First-principles data

Crystal	Symmetry	Theory	Result
MoV2B2	P4/mbm	r²SCAN	average Bader volume per V atom 8.8 Å^3; average Bader volume per Mo atom 14.4 Å^3; average Bader volume per B atom 9.9 Å^3
Cr2MoV	P4/mmm	r²SCAN	interband ε_2 at 0.5 eV 33; interband ε_2 at 0.75 eV 21; interband ε_2 at 1 eV 23; interband ε_2 at 1.25 eV 20; interband ε_2 at 1.5 eV 22; interband ε_2 at 2 eV 35
Ni3Fe	Pnma	r²SCAN	formation energy -0.04 eV atom⁻¹
Ir5Ni	Amm2	r²SCAN	Ir–Ir nearest-neighbor distance 2.63 Å; nearest-neighbour Ni–Ir distance 2.64 Å
RuNiBaP2	I-4m2	r²SCAN	interband ε_2 at 0.5 eV 29; interband ε_2 at 0.75 eV 24; interband ε_2 at 1 eV 15; interband ε_2 at 1.25 eV 16; interband ε_2 at 1.5 eV 13; interband ε_2 at 2 eV 11
K2Cu2NiF6	C2/m	r2SCAN+U	nearest-neighbour Cu–F distance 1.90 Å; nearest-neighbour Ni–F distance 2.01 Å; nearest-neighbour K–F distance 2.62 Å
BaPuF6	R-3m	r2SCAN+U	J_s 0.22 T
GaPtSr	P213	r²SCAN	bulk elastic modulus 64 GPa
La2CuZn4Al3	P-4m2	r²SCAN	elastic stiffness constant C11 148 GPa; elastic stiffness constant C12 27.6 GPa; elastic stiffness constant C13 60.4 GPa; elastic stiffness constant C33 115 GPa; elastic stiffness constant C44 50.4 GPa; elastic stiffness constant C66 39.2 GPa
Rb4Nd3SmSe8	R-3m	r2SCAN+rVV10	formation energy -2.03 eV atom⁻¹
Ca4Pd2AgAu	R-3m	r²SCAN	formation energy -0.61 eV atom⁻¹
CuRu4Ti5	P4/mmm	r²SCAN	L* value 80; redness (a*) 2; colour coordinate b* -2; chroma in the CIE L*a*b* colour space 3